Computed values

Mg2InSbN4 (space group Pmn21, #31) | hybrid DFT (HSE06) | average volume per atom 13.8 A^3/atom
(3-1-21) Fe12Rh surface (space group R-3, #148) | DFT (r2SCAN) | electron work function 4.06 eV
Mg2CdS3 (space group Cmc21, #36) | hybrid DFT (HSE06) | computed energy gap 3.74 eV
chalcopyrite CdSnSb2 | hybrid DFT (HSE06) | computed energy gap 0.20 eV
(210) Mo3Al2N surface (space group P4132, #213) | DFT (r2SCAN) | specific surface energy 2.02 J/m^2
Ba7SnW16O48 (space group Cm, #8) | r2SCAN+U | average volume per atom 15.6 A^3/atom
InNbO4 (space group P2/c) | derived from HSE06, and from the study of self-trapping (r2SCAN, with the carrier's self-interaction removed), with any spin-orbit correction | computed E_g (incl. any SOC shift) − small electron polaron level depth 4.03 eV
CuCdAlTe3 (space group C2221, #20) | an optimally tuned hybrid (PBE-based, with a spin-orbit correction) | computed difference between the minimum direct gap and the fundamental gap with the optimally tuned hybrid functional 0.00 eV
CaAl2O4 (space group P21) | DFT (r2SCAN) | G 50 GPa | Young's modulus (Y) 126 GPa
ordered chalcopyrite ZnSnP2, neutral vacant Zn site | DFT (r2SCAN) | change in total supercell magnetisation on introducing a vacancy 0.00 μ_B
(11-21) Eu3H surface (space group P63/mcm, #193) | DFT (r2SCAN) | specific surface energy 0.62 J/m^2
ZrNiCd (space group Cmcm, #63) | DFT (r2SCAN) | density 8.11 g/cm^3 | energy relative to competing phases -18 meV per atom | atomisation energy per atom 4.17 eV atom⁻¹ | electronic DOS g(E_F) 0.39 per eV per atom
manganochromite (MnCr2O4) | r2SCAN+rVV10 | net spin moment 0.29 μB/atom; vs observed: saturation moment per atom = 0.171 μB (spinel, net moment below Curie temperature, conical spiral structure)
Sc3S (space group Cmcm), (023) surface | r2SCAN+rVV10 | electron work function 3.54 eV
(110) CuInSnS4 thiospinel surface (space group Imma, #74) | DFT (r2SCAN) (remark: may be polar) | specific surface energy 0.51 J/m^2
Hf5Ge3 (space group P63/mcm, #193) | r2SCAN+rVV10 | equilibrium crystal shape (ECS) elongation 1 | degree of flatness of the equilibrium particle shape 1.1 | relative area of the most exposed facet family in the Wulff construction 32 % | area-weighted mean surface energy from the Wulff construction 2.178 J/m^2 | E_form (5 nm NP) -0.447 eV atom⁻¹ | sphericity Ψ of the equilibrium particle shape 0.96
karrooite (MgTi2O5) (space group Cmcm) | DFT (r2SCAN) | density 3.67 g/cm^3 | energy relative to competing phases -2 meV per atom | atomisation energy per atom 6.43 eV atom⁻¹; vs observed: density = 3.58 g/cm³
MgAg5Zn4 (space group P4/mmm) | DFT (r2SCAN) | bulk modulus K 97 GPa
Zn8ZrSn15O40 (space group Cm, #8) | r2SCANh | average volume per atom 13.0 A^3/atom
(111) ordered Sn0.25Ge0.75 surface (space group P-4m2, #115) | r2SCAN+rVV10 | specific surface energy 1.05 J/m^2
(0001) μ-Nb6Ni7 surface | RPBE (remark: on the NbNi side of (0001), C next to Nb and Ni, O to Nb) | RPBE energy barrier for CO2 dissociation from the molecularly adsorbed state 0.31 eV
(100) ZrGe surface (space group P213, #198) | DFT (r2SCAN) | specific surface energy 0.64 J/m^2
MnGa11Se30 (space group P1, #1) | hybrid DFT (HSE06) | computed energy gap 0.80 eV
Gd2ZrO5 (space group C2/c), (310) surface | DFT (r2SCAN) | IP 5.52 eV
BaPt2Bi2 (space group P21/m, #11) | DFT (r2SCAN) | computed energy gap 0.00 eV
Zr5Ge3 (space group P63/mcm), (0001) surface | DFT (r2SCAN) | adsorption energy E_ads of H at the r2SCAN level -1.64 eV
CaSb2O4 (space group C2/m, #12) | DD-r2SCANH with spin-orbit coupling | offset of the lowest direct gap above the band gap computed with DD-r²SCANH 0.37 eV
SnSb2Te4 (space group R3m, #160) | r2SCAN+rVV10 | density 6.34 g/cm^3 | energy relative to competing phases 8 meV per atom | atomisation energy per atom 2.89 eV atom⁻¹ | electronic DOS g(E_F) 0.02 per eV per atom; vs observed: SnSb2Te4 (trigonal, R-3m): density = 6.493 g/cm³ (calculated from lattice parameters)
Ruddlesden-Popper Ba2ZrO4 (space group I4/mmm), interstitial H | the study of a defect (r2SCAN, against HSE06's band edges) | defect formation energy for a midgap Fermi level, minimized over the allowed atomic chemical potentials 0.57 eV
Pd7Te (space group Fm-3m) | DFT (r2SCAN) | G 26 GPa | Young's modulus (Y) 73 GPa
Lu15GaO16Se8 (space group Cm) | r2SCANh | net spin moment 0.00 μB/atom
YZnAsO (space group P4/nmm), (100) surface, against: water | band alignment (HSE06, as a correction to r2SCAN+rVV10) | CBM energy above the H⁺/H₂ level at pH 7 (HSE06) 1.65 eV | E(O₂/H₂O) − E_V (HSE06, pH 7) -1.04 eV | limiting driving force for water splitting at pH 7 (HSE06) -1.04 eV